First-principles data

[r²SCAN+rVV10] bare InAs(110) facet, reaction MeOH → OMe* + H* (dissociative adsorption), 1.57 nm² cell: Bader partial charge of the reacting indium atom at the transition state = 1.03 e, Bader partial charge of the reacting arsenic atom at the transition state = -0.52 e, Bader partial charge of the reacting oxygen atom at the transition state = -1.14 e, Bader partial charge of the reacting hydrogen atom at the transition state = 0.04 e
[r²SCAN+rVV10] bare (110)-oriented In0.5Ga0.5As substrate, etch step *InCl + HCl(g) → *InCl-Cl + H (on 1 As) (HCl splitting its H-Cl bond; once the site has reacted with 1 HCl), 1.46 nm² cell (remark: the alloy is an ordered stand-in; the saddle covers only a later part of the step; charges from the smooth valence density): Bader effective charge of the reacting In atom at the reaction's saddle point = 0.90 e, Bader effective charge of the reacting As atom at the reaction's saddle point = -0.69 e, Bader effective charge of the reacting Cl atom at the reaction's saddle point = -0.47 e, Bader effective charge of the reacting H atom at the reaction's saddle point = 0.28 e
[r²SCAN+rVV10] otherwise clean InN(10-10), reaction H2(g) + Cl* → H* + HCl(g) (exchange with a surface group; the molecule's H atom bonds to the surface group's Cl atom, and the rest of the molecule stays on the surface) at a surface In atom, a neighbouring N bears H, 1.61 nm² cell (remark: the saddle may be that of another motion): Bader partial charge of the reacting indium atom at the transition state = 1.47 e, Bader partial charge of the reacting chlorine atom at the transition state = -0.40 e
[r²SCAN+rVV10] clean amorphous InGaZnO4 surface, etch step COF2(g) → COF (on 1 Ga and 1 O) + F (on 2 Zn), with the surface's O-Ga and In-O formed (COF2 breaking its C-F bond), 1.16 nm² cell (remark: one patch of a glass that a learned potential made; the saddle covers only a later part of the step; charges from the smooth valence density): Bader effective charge of the reacting In atom at the reaction's saddle point = 1.85 e, Bader effective charge of the reacting O atom at the reaction's saddle point = -1.24 e, Bader effective charge of the reacting C atom at the reaction's saddle point = 2.38 e, Bader effective charge of the reacting F atom at the reaction's saddle point = -0.66 e